First-principles data

According to PET-OMat-S (machine-learned potential), tetragonal Cd₃HgTl₄Cl₄ [I4̄2m, tetragonal] (+2.4% biaxial strain in the (001) plane) has a lowest zone-center optical phonon frequency (negative if imaginary) of -63.10 cm^-1.

According to DFT-HSE06, orthorhombic K₂VI₃F [Immm, orthorhombic] has a lowest zone-center optical phonon frequency (negative if imaginary) of 34.46 cm^-1.

According to HSEsol, rutile vanadium dioxide (remark: doubtful: the result may have an error that comes from the set-up or the analysis) has a lowest zone-center optical phonon frequency (negative if imaginary) of -420.0 cm^-1.

According to DFT-HSE06, cubic CdLa₃O [Pm3̄m, cubic] (+1% uniaxial strain along [110]) has a lowest zone-center optical phonon frequency (negative if imaginary) of 73.47 cm^-1.

At the DFT-PBEsol level, rhombohedral ordered PbS₀.₈Te₀.₂ [R3̄m, rhombohedral] (+2% biaxial strain in the (11-20) plane, other dimensions held) shows a lowest zone-center optical phonon frequency (negative if imaginary) of -25.66 cm^-1.

According to DFT-PBEsol, trigonal ZrHfNbN₃ [P3m1, trigonal] (-2.25% biaxial strain in the (0001) plane, other dimensions held) has a lowest zone-center optical phonon frequency (negative if imaginary) of 136.0 cm^-1.

At the DFT-PBEsol level, monoclinic Y₂BiSbSe₆ [Pm, monoclinic] shows a lowest zone-center optical phonon frequency (negative if imaginary) of 47.03 cm^-1.

At the r2SCAN+D3(BJ) level, trigonal HfPtS₂Se₂ [P3̄m1, trigonal] shows a lowest zone-center optical phonon frequency (negative if imaginary) of 22.71 cm^-1.